DFT results

fluorinated monoclinic HfO2(-111) with a surface F density of 18.3 × 10¹⁴ cm⁻², surface Hf atom (bonded to 3 F and 4 O, and to O of the adsorbate; 2.7 Å below the adsorbate-free surface's top heavy atom) beside adsorbed atomic O, adsorbed at a surface density of 0.76 × 10¹⁴ per cm² by PBEsol ΔSCF on r2SCAN+rVV10 geometries (remark: its lab check passed, but had no case like this; the surface is metastable, as it has a lower form; its calibration, in a metal, may not carry over; a bond of the surface opens; less sure for a transition metal in a compound) => binding energy Eb of the hafnium 4f7/2 level with respect to the vacuum level of the surface without adsorbates (calibrated to one measured line) 24.06 eV